formula, system, theory, remark, result
decomposition of chemisorbed or physisorbed CHC to surface-bound C2 and H on Si/Ti-terminated Ti5Si3(0001), -, harmonic transition-state theory on r²SCAN+rVV10//rev-vdW-DF2, "the same calculation in rev-vdW-DF2 missed its lab check on barriers; run without spin, with rev-vdW-DF2's change with spin added; the program warned about an electronic state; an adsorbed atom has sunk below the surface", "log10(k_rev/s⁻¹) at 300 °C, per site at unit coverages -11.3"
amorphous gallium-zinc oxide (1:5 Ga:Zn), "O atom (bonded to 4 Zn; 1.51 Å from the defect) at an O vacancy holding one H (charge +1; as H on metal; the missing O was bonded to 1 Ga and 3 Zn; nearest metals Zn at 1.9 Å, Ga at 2.0 Å, Zn at 2.0 Å, Zn at 2.4 Å and Zn at 3.1 Å)", LAK on r²SCAN geometries, such values missed their lab check; a learned potential made the glass, nuclear quadrupole coupling constant C_Q of ¹⁷O -2.23 MHz
RuAl(110) with 6.0 Cl per square nanometre adsorbed on its terrace, "etch step *RuCl3 + *Cl → RuCl4(g) (the Ru is an adatom, and takes Cl from the terrace), 1.00 nm² supercell", rev-vdW-DF2//r²SCAN+rVV10, not checked against measurements; its electronic state is in doubt; r2SCAN+rVV10's magnetism here may be an artefact; the saddle may be that of another motion, barrier height 0.18 eV; reverse barrier from the adsorbed products 0.12 eV
(110) face of bare niobium, "ordered monolayer of the thiol C12H26S (R-SH → RS* + ½ H2, R = dodecyl), molecules packed at 5.21 per nm², 2 to a cell", rev-vdW-DF2, this kind of calculation missed its lab check; such changes were mostly too negative, ΔWF upon coating -2.29 eV